Calculated properties

Compound  Case  Theory  Remark  Hole optical mass [m_0]  Bare plasma energy [eV]
Be-doped SiGe (F-43m, 7.3×10²⁰ cm⁻³, 3.12% of Si sites substituted)  ordered alloy, neutral dopants in a periodic supercell, undoped r2SCAN lattice parameters, without SOC  HSE06 on r²SCAN geometries  this method missed its lab check  0.346  2.41
Zn-doped Si3Ge (P-4m2, 6.25% of Ge sites substituted, 7.5×10²⁰ cm⁻³)  ordered alloy, neutral dopants in a periodic supercell, undoped r2SCAN lattice parameters, without SOC  LAK on r²SCAN geometries  the same calculation in HSE06 missed its lab check; the band is ill-defined at some k-points; the mass is rough, as the band is strongly mixed  0.426  2.21
Cd-substituted InAlP2 (P-4m2, 12.5% of the In sublattice, dopant concentration 1.4×10²¹ cm⁻³)  ordered alloy, neutral dopants in a periodic supercell, undoped r2SCAN lattice parameters, without SOC  TASK on r²SCAN geometries  the same calculation in HSE06 missed its lab check  0.723  1.61
Si-doped GaP (F-43m, 7.7×10²⁰ cm⁻³, 3.12% of P sites substituted)  neutral dopants in a periodic supercell, undoped r2SCAN lattice parameters, without SOC  HSE06 on r²SCAN geometries  this method missed its lab check  0.451  1.54
C-doped AlAs (F-43m, 6.8×10²⁰ cm⁻³, 3.12% of As sites substituted)  neutral dopants in a periodic supercell, undoped r2SCAN lattice parameters, without SOC  HSE06 on r²SCAN geometries  this method missed its lab check  0.535  1.33
InAlP2 (P-4m2) with 3.12% of the P sites occupied by C (6.8×10²⁰ cm⁻³)  ordered alloy, neutral dopants in a periodic supercell, undoped r2SCAN lattice parameters, without SOC  HSE06 on r²SCAN geometries  this method missed its lab check  0.636  1.21
bulk AlAs (F-43m) in which Zn substitutes for 6.25% of the Al (N_Zn = 1.4×10²¹ cm⁻³)  neutral dopants in a periodic supercell, undoped r2SCAN lattice parameters, without SOC  r2SCAN  the same calculation in HSE06 missed its lab check  0.571  1.82
2H-WSe2 (space group P63/mmc) with P replacing 1% of the Se atoms (3.2×10²⁰ cm⁻³)  periodically doped bulk layered solid, neutral dopants, cell held at the pristine r2SCAN+rVV10 size and shape, no spin-orbit interaction  TASK on r²SCAN+rVV10 geometries  the same calculation in HSE06 missed its lab check; the mass is rough, as the band is strongly mixed; the sampled k-points may miss some valleys  0.910  0.699